Computed values

low-cristobalite SiO2 (101) facet terminated by single silanols at 4.9/nm², surface O atom (bonded to H and Si, and to La of the adsorbate; 0.1 Å above the adsorbate-free surface's top heavy atom) beside the adsorbed product of the step La-O-H* + HfCl4 → La-O-HfCl3* + HCl (earlier: LaCp3 binds at O-H and loses Cp as CpH, then H2O replaces the grafted group's Cp with OH, releasing CpH (twice)), coverage 0.61 per nm²; PBEsol ΔSCF on r2SCAN+rVV10 geometries (remark: its lab check passed, but had no case like this; the product may have lower forms); E_B(O 1s) (adsorbate-free surface E_vac = 0, calibrated to one experimental line) 539.05 eV; E_B(O 1s) − E_B(substrate O 1s) 1.11 eV